Relaxed structures from a DFT study of the reaction O-H* + O-Ni(iPr-amd)* → (O)2Ni* + HiPr-amd (later ligand exchange; following O-H* + Ni(iPr-amd)2 → O-Ni(iPr-amd)* + HiPr-amd; the grafted Ni is bonded to one O of the surface; iPr-amd = N,N'-diisopropylacetamidinato) on amorphous SiO2 with 4.1 OH per nm²

They can include metastable forms and reference structures, such as a clean host or a free molecule. Learned potentials proposed many of the starting structures, and made any amorphous part.

A slab (C8H28N2NiO60Si29), relaxed in r2SCAN+rVV10 with the first 34 atoms held:
128
Lattice="12.0481 0 0 -0.1842 12.0409 0 0 0 27.5" pbc="T T F"
H 6.495 8.504 6
H 1.397 2.37 6.221
H 5.891 4.253 6.189
H 11.44 11.547 6.235
O 0.269 11.591 6.618
O 0.771 2.226 6.933
O 8.161 3.645 7.092
H 10.633 4.226 7.212
Si 6.606 3.958 7.436
Si 6.571 8.685 7.449
Si 0.771 0.764 7.654
O 7.192 10.182 7.743
H 2.94 4.14 7.884
Si 9.444 3.98 8.027
O 5.941 2.668 8.148
O 7.549 7.546 8.092
O 5.076 8.57 8.086
O 2.237 0.405 8.21
O 6.488 5.182 8.481
O 9.145 0.083 8.704
O 11.695 0.874 8.784
O 9.067 5.368 8.81
O 3.884 10.753 8.875
O 9.703 2.679 8.951
Si 7.654 6.183 8.968
Si 7.948 10.878 9
Si 3.326 0.06 9.347
Si 10.2 1.178 9.301
Si 4.285 9.267 9.312
O 8.806 9.659 9.647
O 2.968 8.441 9.835
O 6.863 11.426 10.101
O 5.329 9.28 10.562
O 2.308 11.819 10.685
Si 3.032 4.29 9.32
O 3.07 5.888 9.428
O 4.474 1.159 9.658
Si 5.369 2.507 9.666
O 4.388 3.736 9.996
O 1.81 3.586 10.122
O 7.342 6.424 10.546
Si 2.865 7.008 10.541
O 6.539 2.615 10.791
O 10.353 1.105 10.904
O 1.398 6.747 11.182
Si 9.169 9.49 11.226
O 11.746 3.281 11.538
O 10.639 10.05 11.516
Si 1.316 3.304 11.641
O 4.123 7.028 11.578
O 9.042 3.197 11.741
O 9.005 7.976 11.735
Si 7.083 11.507 11.707
Si 10.452 2.387 11.898
Si 4.959 8.396 11.912
O 7.963 0.868 12.043
Si 7.614 2.445 11.995
Si 7.674 7.081 11.984
Si 1.984 0.279 12.131
O 8.126 10.352 12.11
O 1.957 1.912 12.202
O 0.296 11.816 12.359
O 6.396 7.964 12.509
O 1.748 4.567 12.593
Si 1.17 6.096 12.65
O 5.813 11.367 12.702
Si 11.373 10.63 12.83
O 3.97 9.261 12.851
O 8 6.053 13.186
O 11.703 6.052 13.229
O 2.7 11.594 13.267
O 10.691 1.895 13.412
O 0.137 9.363 13.414
O 7.134 2.811 13.491
O 1.891 7.2 13.611
O 10.329 11.301 13.897
Si 3.316 10.256 13.953
Si 1.078 8.424 14.337
Si 5.873 11.361 14.356
Si 10.25 0.774 14.483
H 7.957 10.574 14.63
O 8.691 0.982 14.823
H 3.95 5.937 14.835
Si 8.325 6.351 14.762
H 4.187 7.686 14.816
O 6.15 0.827 14.886
Si 7.342 1.933 14.88
Si 11.454 6.211 14.852
H 5.579 6.602 14.925
H 7.331 8.465 14.942
O 2.232 9.44 14.861
O 7.049 10.372 14.882
O 4.504 10.728 14.927
O 9.885 6.096 15.085
C 4.548 6.753 15.244
O 8.037 7.86 15.203
O 0.069 7.634 15.347
H 11.933 4.15 15.596
H 4.027 1.706 15.68
H 7.931 4.333 15.692
O 0.2 5.055 15.67
O 7.546 5.26 15.698
O 11.195 1.052 15.773
O 7.352 2.877 16.142
H 2.563 2.453 16.34
C 3.358 1.731 16.541
H 2.905 0.742 16.647
H 10.94 0.677 16.617
Ni 6.121 4.233 16.667
C 4.463 6.794 16.765
H 4.974 8.893 16.912
H 3.409 6.936 17.039
H 6.34 7.789 17.141
H 2.033 4.899 17.22
N 4.919 5.524 17.304
C 5.279 7.939 17.348
H 5.943 1.006 17.395
N 4.758 3.417 17.68
C 4.089 4.563 17.707
C 4.135 2.109 17.802
C 2.664 4.759 18.1
C 5.184 1.073 18.173
H 4.724 0.091 18.293
H 5.151 7.991 18.43
H 3.424 2.174 18.637
H 2.288 3.9 18.652
H 2.564 5.649 18.722
H 5.678 1.348 19.106

A slab (C8H28N2NiO60Si29), relaxed in r2SCAN+rVV10 with the first 34 atoms held:
128
Lattice="12.0481 0 0 -0.1842 12.0409 0 0 0 27.5" pbc="T T F"
H 6.495 8.504 6
H 1.397 2.37 6.221
H 5.891 4.253 6.189
H 11.44 11.547 6.235
O 0.269 11.591 6.618
O 0.771 2.226 6.933
O 8.161 3.645 7.092
H 10.633 4.226 7.212
Si 6.606 3.958 7.436
Si 6.571 8.685 7.449
Si 0.771 0.764 7.654
O 7.192 10.182 7.743
H 2.94 4.14 7.884
Si 9.444 3.98 8.027
O 5.941 2.668 8.148
O 7.549 7.546 8.092
O 5.076 8.57 8.086
O 2.237 0.405 8.21
O 6.488 5.182 8.481
O 9.145 0.083 8.704
O 11.695 0.874 8.784
O 9.067 5.368 8.81
O 3.884 10.753 8.875
O 9.703 2.679 8.951
Si 7.654 6.183 8.968
Si 7.948 10.878 9
Si 3.326 0.06 9.347
Si 10.2 1.178 9.301
Si 4.285 9.267 9.312
O 8.806 9.659 9.647
O 2.968 8.441 9.835
O 6.863 11.426 10.101
O 5.329 9.28 10.562
O 2.308 11.819 10.685
Si 3.027 4.291 9.321
O 3.056 5.889 9.43
O 4.473 1.161 9.659
Si 5.369 2.51 9.669
O 4.387 3.74 9.993
O 1.809 3.587 10.13
O 7.345 6.423 10.547
Si 2.859 7.009 10.544
O 6.532 2.621 10.803
O 10.354 1.104 10.904
O 1.394 6.75 11.194
Si 9.175 9.49 11.224
O 11.743 3.278 11.543
O 10.65 10.042 11.508
Si 1.314 3.305 11.648
O 4.124 7.024 11.573
O 9.041 3.197 11.746
O 9.005 7.978 11.741
Si 7.089 11.505 11.706
Si 10.45 2.384 11.899
Si 4.955 8.395 11.907
O 7.969 0.868 12.031
Si 7.614 2.442 12.002
Si 7.667 7.088 11.985
Si 1.995 0.281 12.134
O 8.139 10.358 12.107
O 1.961 1.915 12.209
O 0.308 11.813 12.357
O 6.395 7.98 12.502
O 1.733 4.569 12.605
Si 1.16 6.1 12.663
O 5.821 11.37 12.705
O 3.96 9.258 12.84
Si 11.395 10.617 12.818
O 7.975 6.08 13.205
O 11.693 6.072 13.246
O 2.717 11.599 13.271
O 10.687 1.884 13.411
O 0.167 9.352 13.39
O 7.15 2.785 13.51
O 1.896 7.195 13.621
Si 3.329 10.254 13.949
O 10.361 11.276 13.9
Si 1.098 8.428 14.341
Si 5.889 11.352 14.358
Si 10.269 0.749 14.475
H 3.935 5.714 14.674
H 4.117 7.471 14.711
H 7.99 10.722 14.722
O 8.7 0.907 14.797
Si 8.25 6.386 14.79
O 6.16 0.81 14.914
Si 7.374 1.895 14.891
Si 11.411 6.273 14.86
H 5.531 6.435 14.9
H 7.355 8.574 14.92
O 2.246 9.447 14.865
O 7.098 10.382 14.859
O 4.53 10.697 14.921
O 9.836 6.304 15.067
C 4.476 6.539 15.142
O 7.681 7.765 15.34
O 0.086 7.663 15.36
H 3.633 1.772 15.565
H 11.777 4.184 15.604
H 8.056 4.321 15.715
O 0.061 5.08 15.709
O 7.601 5.204 15.717
O 11.202 1.051 15.767
O 7.459 2.815 16.165
H 3.237 0.347 16.53
H 10.99 0.628 16.6
C 3.363 1.431 16.566
Ni 6.175 4.132 16.609
C 4.286 6.538 16.655
H 2.402 1.871 16.835
H 3.207 6.568 16.86
H 4.553 8.672 16.894
H 2.018 4.454 16.991
N 4.83 5.304 17.198
H 6.02 7.718 17.158
H 5.361 1.246 17.272
C 4.942 7.742 17.317
N 4.858 3.19 17.524
C 4.077 4.264 17.548
C 4.462 1.791 17.567
C 2.626 4.342 17.891
H 2.297 3.455 18.424
H 4.75 7.739 18.391
H 2.439 5.216 18.517
H 3.971 0.268 19.015
C 4.122 1.349 18.991
H 3.211 1.822 19.361
H 4.936 1.602 19.671

A slab (C8H28N2NiO60Si29), relaxed in r2SCAN+rVV10 with the first 34 atoms held:
128
Lattice="12.0481 0 0 -0.1842 12.0409 0 0 0 27.5" pbc="T T F"
H 6.495 8.504 6
H 1.397 2.37 6.221
H 5.891 4.253 6.189
H 11.44 11.547 6.235
O 0.269 11.591 6.618
O 0.771 2.226 6.933
O 8.161 3.645 7.092
H 10.633 4.226 7.212
Si 6.606 3.958 7.436
Si 6.571 8.685 7.449
Si 0.771 0.764 7.654
O 7.192 10.182 7.743
H 2.94 4.14 7.884
Si 9.444 3.98 8.027
O 5.941 2.668 8.148
O 7.549 7.546 8.092
O 5.076 8.57 8.086
O 2.237 0.405 8.21
O 6.488 5.182 8.481
O 9.145 0.083 8.704
O 11.695 0.874 8.784
O 9.067 5.368 8.81
O 3.884 10.753 8.875
O 9.703 2.679 8.951
Si 7.654 6.183 8.968
Si 7.948 10.878 9
Si 3.326 0.06 9.347
Si 10.2 1.178 9.301
Si 4.285 9.267 9.312
O 8.806 9.659 9.647
O 2.968 8.441 9.835
O 6.863 11.426 10.101
O 5.329 9.28 10.562
O 2.308 11.819 10.685
Si 3.031 4.29 9.32
O 3.067 5.888 9.43
O 4.474 1.159 9.659
Si 5.369 2.508 9.667
O 4.388 3.737 9.995
O 1.81 3.584 10.122
O 7.341 6.424 10.546
Si 2.864 7.008 10.541
O 6.537 2.616 10.796
O 10.353 1.105 10.904
O 1.397 6.747 11.182
Si 9.169 9.49 11.225
O 11.746 3.28 11.54
O 10.64 10.048 11.513
Si 1.316 3.304 11.641
O 4.124 7.027 11.577
O 9.042 3.197 11.74
O 9.005 7.976 11.735
Si 7.083 11.506 11.707
Si 10.452 2.387 11.898
Si 4.958 8.396 11.911
O 7.964 0.868 12.041
Si 7.615 2.444 11.997
Si 7.673 7.081 11.983
Si 1.984 0.279 12.131
O 8.127 10.352 12.11
O 1.957 1.912 12.204
O 0.295 11.816 12.357
O 6.396 7.966 12.508
O 1.749 4.568 12.592
Si 1.167 6.095 12.65
O 5.813 11.369 12.702
Si 11.377 10.626 12.826
O 3.968 9.26 12.85
O 7.997 6.056 13.187
O 11.7 6.052 13.228
O 2.697 11.592 13.268
O 10.689 1.891 13.411
O 0.143 9.361 13.408
O 7.142 2.805 13.497
O 1.889 7.198 13.612
O 10.334 11.292 13.897
Si 3.315 10.254 13.952
Si 1.079 8.423 14.338
Si 5.872 11.359 14.357
Si 10.255 0.766 14.48
H 7.958 10.59 14.65
H 4.16 7.597 14.741
O 8.694 0.962 14.82
H 3.968 5.843 14.765
Si 8.316 6.348 14.765
O 6.153 0.824 14.891
Si 7.352 1.923 14.883
Si 11.449 6.213 14.851
H 5.576 6.551 14.896
H 7.328 8.468 14.933
O 2.234 9.437 14.863
O 7.049 10.368 14.879
O 4.503 10.727 14.926
O 9.879 6.103 15.084
C 4.533 6.677 15.184
O 8.007 7.846 15.224
O 0.065 7.636 15.345
H 11.915 4.15 15.6
H 7.949 4.324 15.694
O 0.189 5.053 15.669
O 7.547 5.242 15.692
O 11.202 1.048 15.767
H 4.028 1.602 15.764
O 7.379 2.861 16.149
H 2.563 2.312 16.46
H 10.971 0.642 16.604
C 3.391 1.625 16.648
Ni 6.129 4.203 16.659
C 4.408 6.726 16.703
H 2.979 0.624 16.795
H 3.343 6.834 16.95
H 4.835 8.843 16.857
H 6.24 7.793 17.108
H 2.023 4.795 17.227
N 4.892 5.476 17.262
C 5.171 7.902 17.297
H 6.016 0.985 17.424
N 4.786 3.377 17.694
C 4.09 4.507 17.698
C 4.2 2.059 17.871
C 2.665 4.682 18.103
C 5.288 1.059 18.231
H 4.857 0.072 18.402
H 5.022 7.948 18.377
H 3.517 2.129 18.729
H 2.312 3.828 18.676
H 2.554 5.582 18.708
H 5.813 1.377 19.132

A slab (C8H28N2NiO60Si29, net moment 2 μB), relaxed in r2SCAN+rVV10 with the first 34 atoms held:
128
Lattice="12.0481 0 0 -0.1842 12.0409 0 0 0 27.5" pbc="T T F"
H 6.495 8.504 6
H 1.397 2.37 6.221
H 5.891 4.253 6.189
H 11.44 11.547 6.236
O 0.269 11.59 6.618
O 0.771 2.226 6.933
O 8.161 3.645 7.092
H 10.634 4.226 7.212
Si 6.606 3.958 7.436
Si 6.571 8.685 7.449
Si 0.771 0.764 7.654
O 7.192 10.182 7.744
H 2.94 4.14 7.884
Si 9.444 3.98 8.027
O 5.941 2.668 8.148
O 7.549 7.546 8.092
O 5.076 8.57 8.086
O 2.237 0.405 8.21
O 6.488 5.182 8.481
O 9.145 0.083 8.704
O 11.695 0.874 8.784
O 9.067 5.368 8.81
O 3.884 10.753 8.875
O 9.703 2.679 8.951
Si 7.654 6.183 8.968
Si 7.948 10.878 9
Si 3.326 0.06 9.346
Si 10.2 1.178 9.301
Si 4.285 9.267 9.312
O 8.806 9.659 9.647
O 2.968 8.441 9.835
O 6.863 11.426 10.101
O 5.329 9.28 10.562
O 2.308 11.819 10.685
Si 3.022 4.295 9.329
O 3.023 5.892 9.45
O 4.47 1.164 9.66
Si 5.368 2.512 9.669
O 4.391 3.747 9.991
O 1.816 3.593 10.156
O 7.316 6.424 10.532
Si 2.848 7.017 10.564
O 6.533 2.605 10.806
O 10.349 1.095 10.903
Si 9.192 9.465 11.216
O 1.401 6.775 11.257
O 11.732 3.277 11.533
O 10.671 10.005 11.505
O 4.134 7.028 11.568
Si 1.298 3.315 11.668
O 8.998 7.954 11.717
Si 7.106 11.487 11.702
O 9.041 3.177 11.767
Si 10.454 2.37 11.909
Si 4.966 8.396 11.908
Si 7.612 2.428 12.008
Si 7.658 7.065 11.971
Si 2.005 0.284 12.14
O 7.967 0.851 12.057
O 8.167 10.348 12.105
O 1.951 1.919 12.222
O 0.324 11.797 12.374
O 6.405 7.979 12.5
O 1.683 4.578 12.643
Si 1.157 6.127 12.732
O 5.853 11.309 12.71
Si 11.407 10.595 12.816
O 3.97 9.247 12.851
O 7.946 6.006 13.144
O 11.702 6.162 13.334
O 2.758 11.618 13.267
O 10.732 1.85 13.405
O 0.209 9.346 13.384
O 7.126 2.761 13.512
H 4.351 5.793 13.673
O 1.952 7.196 13.683
H 4.337 4.027 13.816
O 10.335 11.25 13.874
Si 3.365 10.27 13.95
C 4.545 4.959 14.346
Si 1.152 8.457 14.363
H 7.981 10.301 14.37
Si 5.959 11.256 14.357
Si 10.311 0.73 14.479
H 5.604 4.968 14.609
Si 8.278 6.317 14.725
O 9.699 7.123 14.751
O 7.138 10.242 14.836
O 6.249 0.709 14.924
O 8.779 1.04 14.881
Si 7.374 1.882 14.883
Si 11.205 6.565 14.86
O 2.277 9.496 14.881
O 4.573 10.673 14.931
H 7.017 8.142 15.173
H 2.638 4.999 15.329
O 7.129 7.214 15.417
O 0.147 7.753 15.42
O 8.55 4.962 15.544
C 3.699 5.071 15.606
O 11.309 0.919 15.745
H 3.756 7.233 15.663
H 7.912 4.243 15.793
O 11.319 5.299 15.855
H 10.467 4.849 15.978
O 7.179 2.834 16.145
H 1.303 2.839 16.16
C 3.939 6.391 16.334
H 11.366 0.206 16.383
N 4.04 3.965 16.476
H 4.975 6.449 16.669
H 1.926 0.561 16.799
H 3.271 11.714 16.771
Ni 5.536 2.756 17.004
C 3.204 3.164 17.081
C 1.717 3.282 17.071
H 1.403 4.324 17.088
H 3.281 6.484 17.2
C 2.681 0.08 17.423
N 3.914 2.189 17.716
H 1.272 2.762 17.917
H 2.029 11.291 17.957
C 3.311 1.067 18.409
H 5.172 0.003 18.596
H 2.529 1.446 19.082
C 4.381 0.386 19.247
H 3.779 11.586 19.801
H 4.825 1.086 19.955

A slab (C8H28N2NiO60Si29, net moment 2 μB), relaxed in r2SCAN+rVV10 with the first 34 atoms held:
128
Lattice="12.0481 0 0 -0.1842 12.0409 0 0 0 27.5" pbc="T T F"
H 6.495 8.504 6
H 1.397 2.37 6.221
H 5.891 4.253 6.189
H 11.44 11.547 6.236
O 0.269 11.59 6.618
O 0.771 2.226 6.933
O 8.161 3.645 7.092
H 10.634 4.226 7.212
Si 6.606 3.958 7.436
Si 6.571 8.685 7.449
Si 0.771 0.764 7.654
O 7.192 10.182 7.744
H 2.94 4.14 7.884
Si 9.444 3.98 8.027
O 5.941 2.668 8.148
O 7.549 7.546 8.092
O 5.076 8.57 8.086
O 2.237 0.405 8.21
O 6.488 5.182 8.481
O 9.145 0.083 8.704
O 11.695 0.874 8.784
O 9.067 5.368 8.81
O 3.884 10.753 8.875
O 9.703 2.679 8.951
Si 7.654 6.183 8.968
Si 7.948 10.878 9
Si 3.326 0.06 9.346
Si 10.2 1.178 9.301
Si 4.285 9.267 9.312
O 8.806 9.659 9.647
O 2.968 8.441 9.835
O 6.863 11.426 10.101
O 5.329 9.28 10.562
O 2.308 11.819 10.685
Si 3.021 4.294 9.329
O 3.021 5.891 9.45
O 4.47 1.164 9.66
Si 5.366 2.512 9.668
O 4.389 3.747 9.991
O 1.814 3.592 10.156
O 7.316 6.423 10.532
Si 2.847 7.017 10.563
O 6.533 2.606 10.803
O 10.345 1.092 10.903
Si 9.192 9.467 11.217
O 1.4 6.774 11.256
O 11.731 3.271 11.536
O 10.671 10.005 11.514
O 4.133 7.027 11.567
Si 1.297 3.312 11.668
O 8.997 7.955 11.716
Si 7.105 11.487 11.703
O 9.039 3.177 11.764
Si 10.451 2.366 11.909
Si 4.964 8.396 11.908
Si 7.61 2.431 12.006
Si 7.657 7.067 11.97
Si 2.006 0.281 12.141
O 7.961 0.854 12.064
O 8.169 10.352 12.105
O 1.952 1.917 12.224
O 0.327 11.793 12.376
O 6.404 7.98 12.499
O 1.682 4.576 12.643
Si 1.157 6.126 12.731
O 5.853 11.307 12.71
Si 11.408 10.595 12.826
O 3.969 9.246 12.851
O 7.942 6.01 13.146
O 11.701 6.155 13.333
O 2.76 11.616 13.267
O 10.72 1.844 13.404
O 0.203 9.342 13.395
O 7.119 2.775 13.506
H 4.343 5.77 13.659
O 1.949 7.195 13.681
H 4.335 4.005 13.814
O 10.343 11.26 13.882
Si 3.364 10.267 13.952
C 4.54 4.942 14.337
Si 1.15 8.454 14.371
H 8.004 10.343 14.435
Si 5.958 11.262 14.357
Si 10.299 0.727 14.491
H 5.598 4.956 14.602
Si 8.27 6.336 14.724
O 9.697 7.13 14.746
O 7.137 10.256 14.85
O 6.241 0.721 14.915
O 8.772 1.068 14.892
Si 7.36 1.897 14.878
Si 11.2 6.561 14.856
O 2.28 9.489 14.882
O 4.575 10.672 14.929
H 7.026 8.173 15.174
H 2.631 4.988 15.319
O 7.124 7.24 15.408
O 0.152 7.733 15.424
O 8.532 4.984 15.558
C 3.692 5.059 15.596
H 3.762 7.22 15.646
O 11.266 0.802 15.79
H 7.892 4.262 15.795
O 11.273 5.28 15.842
H 10.387 4.899 15.973
H 1.352 2.794 16.065
O 7.17 2.849 16.143
C 3.934 6.38 16.321
H 11.115 1.526 16.401
N 4.031 3.957 16.472
H 4.968 6.432 16.664
H 1.954 0.475 16.793
H 3.339 11.695 16.783
Ni 5.532 2.759 17.01
C 1.71 3.223 17.006
H 1.366 4.255 17.037
C 3.199 3.14 17.062
H 3.27 6.481 17.182
C 2.729 0.037 17.425
N 3.911 2.181 17.716
H 1.256 2.668 17.826
H 2.102 11.237 17.962
C 3.315 1.052 18.407
H 5.198 0.039 18.652
H 2.511 1.425 19.059
C 4.381 0.409 19.279
H 3.788 11.605 19.834
H 4.791 1.129 19.989

A slab (H10NiO60Si29, net moment 2 μB), relaxed in r2SCAN+rVV10 with the first 34 atoms held:
100
Lattice="12.0481 0 0 -0.1842 12.0409 0 0 0 27.5" pbc="T T F"
H 6.495 8.504 6
H 1.397 2.37 6.221
H 5.891 4.253 6.189
H 11.44 11.547 6.236
O 0.269 11.59 6.618
O 0.771 2.226 6.933
O 8.161 3.645 7.092
H 10.634 4.226 7.212
Si 6.606 3.958 7.436
Si 6.571 8.685 7.449
Si 0.771 0.764 7.654
O 7.192 10.182 7.744
H 2.94 4.14 7.884
Si 9.444 3.98 8.027
O 5.941 2.668 8.148
O 7.549 7.546 8.092
O 5.076 8.57 8.086
O 2.237 0.405 8.21
O 6.488 5.182 8.481
O 9.145 0.083 8.704
O 11.695 0.874 8.784
O 9.067 5.368 8.81
O 3.884 10.753 8.875
O 9.703 2.679 8.951
Si 7.654 6.183 8.968
Si 7.948 10.878 9
Si 3.326 0.06 9.346
Si 10.2 1.178 9.301
Si 4.285 9.267 9.312
O 8.806 9.659 9.647
O 2.968 8.441 9.835
O 6.863 11.426 10.101
O 5.329 9.28 10.562
O 2.308 11.819 10.685
Si 3.004 4.292 9.332
O 3.002 5.889 9.458
O 4.472 1.163 9.658
Si 5.363 2.515 9.671
O 4.376 3.744 9.988
O 1.792 3.596 10.157
O 7.296 6.46 10.517
Si 2.851 7.019 10.571
O 6.518 2.617 10.822
O 10.33 1.096 10.905
Si 9.21 9.483 11.211
O 1.415 6.794 11.291
O 10.691 10.011 11.493
O 11.718 3.267 11.569
O 4.145 7.02 11.566
Si 1.289 3.313 11.676
O 9.002 7.97 11.72
Si 7.097 11.475 11.705
O 9.017 3.167 11.798
Si 10.435 2.356 11.931
Si 7.652 7.104 11.942
Si 4.956 8.4 11.909
Si 7.582 2.427 12.04
Si 2.015 0.288 12.143
O 7.922 0.849 12.086
O 8.189 10.362 12.099
O 1.957 1.922 12.215
O 0.334 11.803 12.382
O 6.393 7.969 12.526
O 1.695 4.577 12.644
O 5.851 11.231 12.7
Si 1.185 6.127 12.758
O 3.94 9.237 12.837
Si 11.421 10.596 12.814
O 7.954 5.976 13.053
O 0.232 9.336 13.349
O 2.779 11.627 13.262
O 10.699 1.814 13.416
O 11.725 6.16 13.36
O 7.084 2.76 13.547
O 1.964 7.187 13.732
Si 3.369 10.274 13.949
O 10.339 11.23 13.868
Si 1.164 8.479 14.365
H 8.009 10.268 14.403
Si 5.971 11.201 14.353
Si 10.282 0.69 14.499
Si 8.561 5.946 14.541
O 9.72 7.053 14.739
O 6.213 0.669 14.869
O 8.752 1.026 14.9
Si 7.327 1.828 14.895
Si 11.276 6.579 14.896
O 2.277 9.516 14.883
O 7.161 10.23 14.856
O 4.588 10.617 14.93
O 8.993 4.529 15.125
O 0.14 7.817 15.432
H 6.569 6.842 15.499
O 7.299 6.232 15.649
O 11.257 0.731 15.787
H 10.699 4.728 15.821
O 11.445 5.348 15.923
O 7.053 2.677 16.23
Ni 7.464 4.378 16.259
H 11.242 1.505 16.352

A slab (H10NiO60Si29, net moment 2 μB), relaxed in r2SCAN+rVV10 with the first 34 atoms held:
100
Lattice="12.0481 0 0 -0.1842 12.0409 0 0 0 27.5" pbc="T T F"
H 6.495 8.504 6
H 1.397 2.37 6.221
H 5.891 4.253 6.189
H 11.44 11.547 6.236
O 0.269 11.59 6.618
O 0.771 2.226 6.933
O 8.161 3.645 7.092
H 10.634 4.226 7.212
Si 6.606 3.958 7.436
Si 6.571 8.685 7.449
Si 0.771 0.764 7.654
O 7.192 10.182 7.744
H 2.94 4.14 7.884
Si 9.444 3.98 8.027
O 5.941 2.668 8.148
O 7.549 7.546 8.092
O 5.076 8.57 8.086
O 2.237 0.405 8.21
O 6.488 5.182 8.481
O 9.145 0.083 8.704
O 11.695 0.874 8.784
O 9.067 5.368 8.81
O 3.884 10.753 8.875
O 9.703 2.679 8.951
Si 7.654 6.183 8.968
Si 7.948 10.878 9
Si 3.326 0.06 9.346
Si 10.2 1.178 9.301
Si 4.285 9.267 9.312
O 8.806 9.659 9.647
O 2.968 8.441 9.835
O 6.863 11.426 10.101
O 5.329 9.28 10.562
O 2.308 11.819 10.685
Si 3.007 4.292 9.331
O 3.008 5.89 9.453
O 4.471 1.163 9.658
Si 5.365 2.514 9.673
O 4.376 3.743 9.988
O 1.792 3.604 10.161
O 7.311 6.458 10.52
Si 2.863 7.018 10.566
O 6.515 2.619 10.826
O 10.334 1.096 10.905
Si 9.209 9.482 11.21
O 1.42 6.791 11.28
O 10.691 10.017 11.485
O 11.714 3.269 11.567
O 4.15 7.017 11.564
Si 1.284 3.308 11.673
O 9.015 7.972 11.724
Si 7.095 11.473 11.706
O 9.014 3.163 11.806
Si 10.43 2.356 11.93
Si 4.965 8.396 11.912
Si 7.576 2.423 12.048
Si 7.663 7.101 11.951
Si 2.02 0.284 12.145
O 7.925 0.848 12.074
O 8.192 10.364 12.101
O 1.952 1.92 12.216
O 0.34 11.796 12.385
O 6.408 7.981 12.51
O 1.678 4.571 12.654
Si 1.183 6.126 12.74
O 5.85 11.232 12.703
O 3.933 9.232 12.829
Si 11.421 10.592 12.808
O 7.986 5.985 13.06
O 11.716 6.161 13.343
O 0.218 9.319 13.343
O 2.781 11.624 13.264
O 10.71 1.818 13.418
O 7.079 2.742 13.557
O 1.954 7.173 13.731
Si 3.376 10.267 13.945
O 10.352 11.223 13.877
H 7.975 10.221 14.306
Si 1.166 8.475 14.352
Si 5.97 11.201 14.359
Si 10.273 0.694 14.487
Si 8.447 5.974 14.604
O 9.706 6.979 14.833
O 6.183 0.669 14.881
O 8.732 0.97 14.857
Si 7.322 1.806 14.909
O 9.011 4.417 14.925
Si 11.263 6.583 14.864
O 2.268 9.516 14.874
O 7.186 10.268 14.855
O 4.586 10.609 14.93
H 9.889 4.369 15.349
O 0.135 7.803 15.422
O 7.271 6.106 15.68
O 11.241 0.928 15.767
O 11.377 5.285 15.858
H 0.188 4.916 16.071
Ni 7.405 4.382 16.232
O 7.122 2.642 16.252
H 11.155 0.344 16.521

A slab (H10NiO60Si29, net moment 2 μB), relaxed in r2SCAN+rVV10 with the first 34 atoms held:
100
Lattice="12.0481 0 0 -0.1842 12.0409 0 0 0 27.5" pbc="T T F"
H 6.495 8.504 6
H 1.397 2.37 6.221
H 5.891 4.253 6.189
H 11.44 11.547 6.236
O 0.269 11.59 6.618
O 0.771 2.226 6.933
O 8.161 3.645 7.092
H 10.634 4.226 7.212
Si 6.606 3.958 7.436
Si 6.571 8.685 7.449
Si 0.771 0.764 7.654
O 7.192 10.182 7.744
H 2.94 4.14 7.884
Si 9.444 3.98 8.027
O 5.941 2.668 8.148
O 7.549 7.546 8.092
O 5.076 8.57 8.086
O 2.237 0.405 8.21
O 6.488 5.182 8.481
O 9.145 0.083 8.704
O 11.695 0.874 8.784
O 9.067 5.368 8.81
O 3.884 10.753 8.875
O 9.703 2.679 8.951
Si 7.654 6.183 8.968
Si 7.948 10.878 9
Si 3.326 0.06 9.346
Si 10.2 1.178 9.301
Si 4.285 9.267 9.312
O 8.806 9.659 9.647
O 2.968 8.441 9.835
O 6.863 11.426 10.101
O 5.329 9.28 10.562
O 2.308 11.819 10.685
Si 3.009 4.294 9.33
O 3.01 5.891 9.456
O 4.47 1.163 9.657
Si 5.363 2.514 9.669
O 4.377 3.743 9.988
O 1.795 3.603 10.158
O 7.307 6.465 10.516
Si 2.861 7.019 10.569
O 6.518 2.612 10.816
O 10.338 1.099 10.904
Si 9.199 9.476 11.213
O 1.418 6.792 11.282
O 10.677 10.02 11.491
O 11.718 3.279 11.562
O 4.146 7.021 11.57
Si 1.287 3.312 11.672
O 9.011 7.967 11.733
Si 7.092 11.478 11.706
O 9.016 3.162 11.783
Si 10.435 2.364 11.926
Si 4.971 8.395 11.915
Si 7.583 2.426 12.03
Si 7.665 7.084 11.956
Si 2.012 0.286 12.141
O 7.931 0.849 12.078
O 8.173 10.353 12.104
O 1.951 1.921 12.215
O 0.331 11.801 12.375
O 6.41 7.968 12.516
O 1.691 4.573 12.651
Si 1.185 6.125 12.743
O 5.843 11.26 12.704
O 3.954 9.237 12.844
Si 11.413 10.599 12.808
O 7.989 5.942 13.031
O 0.219 9.332 13.343
O 2.769 11.621 13.261
O 10.724 1.818 13.407
O 11.725 6.151 13.352
O 7.069 2.757 13.534
O 1.954 7.179 13.732
Si 3.373 10.273 13.948
O 10.346 11.233 13.877
H 7.905 10.145 14.238
Si 1.157 8.478 14.351
Si 5.961 11.231 14.36
Si 10.283 0.707 14.484
Si 8.547 5.784 14.539
O 9.219 4.296 14.628
O 6.196 0.698 14.891
O 8.747 1.017 14.867
Si 7.337 1.834 14.88
Si 11.281 6.549 14.885
O 9.71 6.886 14.865
O 2.269 9.513 14.875
O 7.182 10.304 14.853
O 4.573 10.651 14.935
H 9.989 4.212 15.208
O 0.123 7.81 15.418
O 7.34 5.961 15.607
O 11.254 0.931 15.763
O 11.474 5.276 15.892
H 0.308 4.985 16.128
O 7.123 2.686 16.229
Ni 6.947 4.405 16.274
H 11.177 0.332 16.507
